First-principles data

crystal & symmetry & functional & calculated energy gap [eV] \\
\hline
K2BrCl & R-3m & HSE06 & 5.9 \\
U$_{4}$BaO$_{10}$ & I4/mmm & HSE06 & 0.1 \\